Calculated properties

Formula  Symmetry  Case  Theory  Remark  Result
amorphous phase of In-Ga-Zn-O with 10:1:1 cation stoichiometry  -  O atom (bonded to 2 In and 1 Ga; 3.24 Å from the defect) at an O vacancy (charge 0; the missing O was bonded to 2 In and 1 Ga; nearest metals In at 1.7 Å, Ga at 1.8 Å, In at 2.6 Å, Zn at 3.7 Å and Ga at 3.8 Å)  r²SCAN  not checked against measurements; a learned potential made the glass; with the core hole its sign may differ  O 1s BE shift (initial state only) vs. mean O BE of the defect-free film -0.05 eV; change in the atom's initial-state O 1s binding energy on introducing the defect -0.03 eV
ordered Hf0.5Zr0.5O2  Pc, no. 7  Ga_Hf-N_O pair, polar orthorhombic phase, Hf and Zr in alternate (001) planes, charge +3, spin 1/2, on the O site with 1 Hf and 2 Zr at a mean 2.11 Å, about C1 symmetry, nucleus: Zr with 7 O at 2.03 to 2.36 Å, 3.31 Å from the atom with the most spin  r2SCAN on HSE06 geometries  the isotropic part is numerically unsure by about 3 MHz; the isotropic part lacks core polarization; in a test radical the isotropic part was over 25% off the all-electron value  ⁹¹Zr isotropic hyperfine coupling constant -12.6 MHz
In-Zn-O in the amorphous phase (In:Zn at. ratio 1:2)  -  O atom (bonded to 4 In; 2.70 Å from the defect) at interstitial H (charge -1; as H on metal; nearest metals Zn at 1.8 Å, In at 2.0 Å, Zn at 2.8 Å, Zn at 3.0 Å and In at 3.0 Å)  LAK on r2SCAN geometries  such values missed their lab check; a learned potential made the glass; usually not the lowest form at this charge; the sign means little, as η is near 1  ¹⁷O quadrupolar coupling constant C_Q -1.72 MHz
sinoite (disilicon dinitride oxide)  -  Bi_Si, charge -2, spin 1/2, about C1 symmetry, nucleus: O with 1 Si at 1.60 Å and 1 Bi at 2.08 Å, 2.08 Å from the atom with the most spin  DD-PBE0 on HSE06 geometries  this charge is never the stable one  ¹⁷O Fermi contact term 0.19 MHz; uniaxial hyperfine constant b of the oxygen-17 nucleus (A∥ = a + 2b) -5.85 MHz; eQV_zz/h at the ¹⁷O nucleus 4.03 MHz; N↑ − N↓ in the atom's Voronoi cell 0.034 electrons
near-interfacial O_i defect in an a-HfO2/a-InGa3Zn2O8 stack  -  depth 0.2 Å in a-InGa3Zn2O8 from interface 1, q = 0: 1 Hf, 1 O and 1 Zn neighbours, q = -2: 1 Hf, 1 In and 1 Zn neighbours  TASK  one site in one model; the glass itself may hold the carrier; includes a wider rearrangement of the stack; the defect moves or rebonds away from this site; not converged with the cell's size; its depth differs with its charge; the same calculation in HSE06 missed its lab check  thermodynamic charge-state transition energy (0/-2) measured from the valence band top of amorphous InGa3Zn2O8 0.82 eV
Ga-Zn-O in the amorphous phase (Ga:Zn at. ratio 1:1)  -  36 Zn atoms, pristine structure from quench run 8  HSE06 on r2SCAN geometries  such values missed their lab check; a learned potential made the glass  mean absolute C_Q(⁶⁷Zn) (all sites) 21.7 MHz; mean zinc-67 quadrupolar coupling magnitude C_Q for the 29 atoms with 4 oxygen nearest neighbours 21.8 MHz; mean zinc-67 quadrupolar coupling magnitude C_Q for the 7 atoms with 5 oxygen nearest neighbours 21.4 MHz
the gas-phase dissociative electron attachment e⁻ + C2F5CH2OH → CF3CF2CH2O⁻ + H  -  parent molecule: 2,2,3,3,3-pentafluoro-1-propanol  CCSD(T)//ωB97X-D3(BJ)  not checked against measurements  thermochemical threshold at 0 K 1.87 eV
reaction Ti(CH3)2Cp2* → Ti(cyclo[CCHCHCHCH])(CH3)2(Cp)* + H* on Si-terminated C54-TiSi2(111) precovered with 13.2 H per nm²  -  in-plane cell area 1.82 nm²  harmonic transition-state theory on rev-vdW-DF2  this method missed its lab check on clean surfaces' barriers; the layer has a lower arrangement that the search missed; the surface itself rearranges; counts from the reactant's rearranged layer; the top may be too high, as its layer is in a higher form than the reactant's; the search may have missed a lower arrangement of the layer; may include a further rebuilding of the surface; may be too fast, as any rise to the separated fragments isn't counted  log10 of the unblocked reaction probability per gas-surface encounter at 300 °C (no blocking by the layer) -12.9
wurtzite AlN  P63mc  Y on Al's site next to interstitial N, charge 0, spin 1/2, about Cs symmetry, nucleus: Al with 4 N at 1.85 to 1.90 Å, 4.41 Å from the atom with the most spin, mean of 2 alike  DD-PBE0 on HSE06 geometries  the isotropic part lacks core polarization  ²⁷Al Fermi contact coupling A_iso 2.62 MHz; b(²⁷Al) = (A∥ − A_iso)/2 0.49 MHz
InGaZnO4 in a low-density amorphous state at 5.53 g/cm³  -  Zn atom (bonded to 4 O; 2.45 Å from the defect) at an O vacancy with one H 4.3 Å away (charge +1; as H on metal; the missing O was bonded to 3 Ga and 1 Zn; the metals nearest to the vacant site are Ga at 2.1 Å, Zn at 2.2 Å, Ga at 2.4 Å, Ga at 2.5 Å and Ga at 3.1 Å)  HSE06 on r2SCAN geometries  such values missed their lab check; a learned potential made the glass; the structure isn't a minimum in HSE06  ⁶⁷Zn C_Q 20.4 MHz
the gas-phase dissociative electron attachment e⁻ + NbF5(py) → NbF5⁻ + pyridine  -  py: pyridine  ωB97M-V//ωB97X-D3(BJ)  not checked against measurements  thermochemical threshold at 0 K -0.64 eV
beta-Si3N4  P63/m  Hf on Si's site next to Mg on Si's site, net spin 0 μB at charge 0 and 1 μB at charge -1  DD-r2SCAN  from an extrapolated curve; such values missed their lab check  energy released on relaxing charge state 0 from the equilibrium geometry of charge state -1 to its own 1.59 eV
intermediate in the aqueous cleavage of the Si-C bond of SiF3-CH2CH2SiH3 (a cluster model of SiC or SiCO) by OH⁻  -  3 further explicit waters, etchant at 1 mol/L, associative path; at this point: adduct  B3LYP-D4/C-PCM  -  interatomic distance r(Si-C) for the bond to the departing group 1.876 Å; d(Si–O) of the new bond 1.690 Å; angle between the newly bound group and the leaving group at the reaction center 122 deg
cubic SiC (3C, F-43m) with 3.12% of the silicon atoms replaced by manganese (1.5×10²¹ cm⁻³)  -  neutral dopants on a regular lattice, r2SCAN cell of the dopant-free crystal, SOC off  r²SCAN  not checked against measurements  computed host bandgap before doping 1.720 eV
amorphous solid Ru45W30C25  -  prepared by the melt-quenching technique  GGA-PBEsol  some light atoms bonded to each other; a learned potential made the glass  mass density 13.9 g/cm^3
ML WSe2  -  one impact of a neutral 50 eV Ar atom, normal incidence, impact line 1.12 Å from a top Se atom and 1.16 Å from a W atom 1.7 Å below the top, slab at 0 K  r2SCAN molecular dynamics  one trajectory, not a mean  maximum depth d_max of Ar below the topmost host atom (negative above it) 1.16 Å; smallest projectile–Se internuclear distance during the collision 1.56 Å; smallest projectile–W internuclear distance during the collision 1.90 Å; maximum Se recoil energy in the slab 10.79 eV; maximum W recoil energy in the slab 5.56 eV